DFT results

With transition-state theory on rev-vdW-DF2//r2SCAN+rVV10, we obtain for the reaction [C5H7O2]* + WF6 → F* + [C5H7O2]WF5* at a full inhibitor layer of acetylacetone (enol) (bound by Hacac → C5H7O2* + ½ H2; 3.4 per nm²), less one molecule per cell, on bare TiN(100) (1.78 nm² cell, gas at 10 Pa) (remark: not checked against measurements; from a constrained structure, not a true saddle; its electronic state is in doubt; other bonds change too; the adsorbed precursor is ionized, so this holds only at about one per cell; with estimated vibrations) a log10 of the net rate per site in s⁻¹ at 250 °C, for this reaction in the absence of competing ones of 0.1, a log10 of the net rate per site in s⁻¹ at 400 °C, for this reaction in the absence of competing ones of 0.2 and a log10 of the net rate per site in s⁻¹ at 550 °C, for this reaction in the absence of competing ones of 0.2.
With transition-state theory on r2SCAN+rVV10, we obtain for the reaction Mo(NtBu)2(NMe2)2 → Mo(NtBu)2(NMe2)* + NMe2* (Mo(NtBu)2(NMe2)2 = bis(tert-butylimido)bis(dimethylamido)molybdenum) at a full inhibitor layer of aniline (bound by aniline → C6H6N* + ½ H2; 2.0 per nm²), less one molecule per cell, on bare W(110) slab (1.48 nm² cell, gas at 10 Pa) (remark: not checked against measurements; with estimated vibrations) a log10 of the net rate per site in s⁻¹ at 150 °C, for this reaction in the absence of competing ones of 4.2, a log10 of the net rate per site in s⁻¹ at 250 °C, for this reaction in the absence of competing ones of 4.1 and a log10 of the net rate per site in s⁻¹ at 350 °C, for this reaction in the absence of competing ones of 4.1.
With transition-state theory on r2SCAN+rVV10, we obtain for the reaction Ru(tmm)(CO)3 → Ru(tmm)(CO)2* + CO (Ru(tmm)(CO)3 = tricarbonyl(trimethylenemethane)ruthenium) at a full inhibitor layer of benzoic acid (bound by PhCOOH + NH2* → C7H5O2* + NH3; 4.3 per nm²), less one molecule per cell, on a-Si3N4 with 4.3 NH2/nm² and 4.3 NH/nm² (1.16 nm² cell, gas at 10 Pa) (remark: not checked against measurements; a higher saddle may lie on the way; from a constrained structure, not a true saddle; its edge-sharing tetrahedra may be unusually reactive; one patch of a glass that a learned potential made; the slab has a lower form; with estimated vibrations) a log10 of the net rate per site in s⁻¹ at 150 °C, for this reaction in the absence of competing ones of -30.5, a log10 of the net rate per site in s⁻¹ at 250 °C, for this reaction in the absence of competing ones of -24.7 and a log10 of the net rate per site in s⁻¹ at 350 °C, for this reaction in the absence of competing ones of -20.8.
Calculations on the reaction Ge2H6 → Ge2H5* + H* (with the H going to the surface's O, opening one of the surface's Si-O bonds) on dehydrated surface of amorphous SiO2 bearing strained, exposed Si centers and 1.4 free OH groups per square nanometer (1.45 nm² cell, gas at 10 Pa) with transition-state theory on rev-vdW-DF2//r2SCAN+rVV10 (remark: this method missed its lab check on sticking probabilities; one patch of a glass that a learned potential made; the slab has a lower form) yield a log10 of the net rate per site in s⁻¹ at 150 °C, for this reaction in the absence of competing ones of -8.6, a log10 of the net rate per site in s⁻¹ at 250 °C, for this reaction in the absence of competing ones of -6.8, a log10 of the net rate per site in s⁻¹ at 350 °C, for this reaction in the absence of competing ones of -5.6 and a log10 of the net rate per site in s⁻¹ at 450 °C, for this reaction in the absence of competing ones of -5.1.
Calculations on the reaction [C4H10O3P]H* + Hf(NMe2)4 → [C4H10O3P]Hf(NMe2)3* + HNMe2 (Hf(NMe2)4 = tetrakis(dimethylamido)hafnium) at a full inhibitor layer of butylphosphonic acid (bound by BuPO3H2 → PC4H10O3* + ½ H2; 5.7 per nm²) on bare Ru(0001) slab (1.57 nm² cell, gas at 10 Pa) with transition-state theory on optB88-vdW//r2SCAN+rVV10 (remark: not checked against measurements; a lower path may exist; from a constrained structure, not a true saddle; the final products' energy is unknown; the reference layer relaxed to a lower form; with estimated vibrations) yield a log10 of the net rate per site in s⁻¹ at 150 °C, for this reaction in the absence of competing ones of -65.4, a log10 of the net rate per site in s⁻¹ at 250 °C, for this reaction in the absence of competing ones of -54.2 and a log10 of the net rate per site in s⁻¹ at 350 °C, for this reaction in the absence of competing ones of -46.5.
Calculations on the reaction [C11H19O2]* + HfCl4 → Cl* + [C11H19O2]HfCl3* at a full inhibitor layer of 2,2,6,6-tetramethyl-3,5-heptanedione (enol) (bound by Hthd + OH* → C11H19O2* + H2O; 1.7 per nm²) on non-crystalline HfO2 with 6.7 surface OH groups per square nanometer (1.19 nm² cell, gas at 10 Pa) with transition-state theory on r2SCAN+rVV10 (remark: not checked against measurements; an unconfirmed saddle; in the adsorbed product the ligand only bridges to the surface; one patch of a glass that a learned potential made; the product can fall back, so it assumes a further step that takes 1 s; with estimated vibrations) yield a log10 of the net rate per site in s⁻¹ at 150 °C, for this reaction in the absence of competing ones of -1.4, a log10 of the net rate per site in s⁻¹ at 250 °C, for this reaction in the absence of competing ones of -3.7 and a log10 of the net rate per site in s⁻¹ at 350 °C, for this reaction in the absence of competing ones of -5.2.
Calculations on the reaction W(CO)6 → W(CO)5* + CO at a full inhibitor layer of aniline (bound by aniline + OH* → C6H6N* + H2O; 4.5 per nm²) on non-crystalline Al2O3 with 7.2 surface OH groups per square nanometer (1.11 nm² cell, gas at 10 Pa) with transition-state theory on HSE06-D3(BJ)//r2SCAN+rVV10 (remark: not checked against measurements; from a constrained structure, not a true saddle; one patch of a glass that a learned potential made; the final products' energy is unknown; the slab has a lower form; with estimated vibrations) yield a log10 of the net rate per site in s⁻¹ at 150 °C, for this reaction in the absence of competing ones of -87.3, a log10 of the net rate per site in s⁻¹ at 250 °C, for this reaction in the absence of competing ones of -70.7 and a log10 of the net rate per site in s⁻¹ at 350 °C, for this reaction in the absence of competing ones of -59.5.
Calculations on the reaction Et2S → C4H9S* + H* (by C-H scission; Et2S = diethyl sulfide) on bare Mo(110) slab (1.12 nm² cell, gas at 10 Pa) with transition-state theory on r2SCAN+rVV10 (remark: this method missed its lab check on sticking probabilities; assumes that the H is carried off) yield a log10 of the net rate per site in s⁻¹ at 150 °C, for this reaction in the absence of competing ones of 4.4, a log10 of the net rate per site in s⁻¹ at 250 °C, for this reaction in the absence of competing ones of 4.4, a log10 of the net rate per site in s⁻¹ at 350 °C, for this reaction in the absence of competing ones of 4.3 and a log10 of the net rate per site in s⁻¹ at 450 °C, for this reaction in the absence of competing ones of 4.3.
With transition-state theory on rev-vdW-DF2//r2SCAN+rVV10, we obtain for the reaction SiH3(NSi2H6) → SiH2(NSi2H6)* + H* on bare Cu(111) slab (0.88 nm² cell, gas at 10 Pa) (remark: this method missed its lab check on sticking probabilities; assumes that the H is carried off) a log10 of the net rate per site in s⁻¹ at 150 °C, for this reaction in the absence of competing ones of 4.4, a log10 of the net rate per site in s⁻¹ at 250 °C, for this reaction in the absence of competing ones of 3.9, a log10 of the net rate per site in s⁻¹ at 350 °C, for this reaction in the absence of competing ones of 3.2 and a log10 of the net rate per site in s⁻¹ at 450 °C, for this reaction in the absence of competing ones of 2.5.
Calculations on the reaction O-H* + Ru(tmm)(CO)3 → O-Ru(CO)3(tmm·H)* (Ru(tmm)(CO)3 = tricarbonyl(trimethylenemethane)ruthenium) at a full inhibitor layer of 3-hexyne (bound by hexyne + H* → C6H11*; 2.7 per nm²), less one molecule per cell, on non-crystalline TiO2 with 4.1 surface OH groups per square nanometer (1.46 nm² cell, gas at 10 Pa) with transition-state theory on optB88-vdW//r2SCAN+rVV10 (remark: not checked against measurements; one patch of a glass that a learned potential made; the product can fall back, so it assumes a further step that takes 1 s; with estimated vibrations) yield a log10 of the net rate per site in s⁻¹ at 150 °C, for this reaction in the absence of competing ones of -4.4, a log10 of the net rate per site in s⁻¹ at 250 °C, for this reaction in the absence of competing ones of -5.8 and a log10 of the net rate per site in s⁻¹ at 350 °C, for this reaction in the absence of competing ones of -7.1.